Calculated properties

Compound & Space group & System & Functional & Remark & Mean electron effective mass [m_e] \\
\hline
Bi$_2$Ba$_2$O$_5$ & No. 14 & (001) plane strained biaxially by -1.2% & PBE & - & 0.70 \\
Ca$_3$F$_2$Br$_4$ & No. 139 & - & LDA & - & 0.58 \\
CdZnS2 & Ima2 & -4.5% biaxial strain in the (100) plane, other dimensions held & r2SCAN & - & 0.19 \\
Tl$_2$ClBr & No. 99 & - & LDA & doubtful & 0.16 \\
rutile germanium(IV) oxide & No. 136 & +0.8% [100] uniaxial strain & PBE & - & 0.21 \\
BaSrF$_4$ & No. 123 & - & PBE & - & 0.54 \\
AlScLa$_2$O$_6$ & No. 123 & P = 4 GPa & PBE & - & 0.63 \\
half-Heusler SnPtTh & - & - & SCAN & - & 0.08 \\